DFT results

According to PBEsol on HSE06 geometries, the point defect v_{O} in rutile (TiO2) (charge +1, spin 1/2, about Cs symmetry, nucleus: Ti with 5 O at 1.75 to 1.98 Å, 2.84 Å from the atom with the most spin) (remark: not checked against measurements; the defect's images may have set the spin's place; its structure isn't quite that of the measured centre) has a ⁴⁷Ti quadrupolar coupling constant of 46.8 MHz.